First-principles data

| Compound | Method | Remark | Edge-diffusion jump rate per path along the base of the step at 25 °C [s⁻¹] | Edge-diffusion jump rate per path along the base of the step at 100 °C [s⁻¹] | Edge-diffusion jump rate per path along the base of the step at 250 °C [s⁻¹] | Edge-diffusion jump rate per path along the base of the step at 400 °C [s⁻¹] |
|---|---|---|---|---|---|---|
| a single Pd adatom at a B step (with a triangular microfacet) of Pd(111) | transition-state theory on r²SCAN+rVV10 with PBEsol's prefactor | this method missed its lab check on barriers; the slab's magnetism may be an artefact | 12000 | 540000 | 4.2e+07 | 4.6e+08 |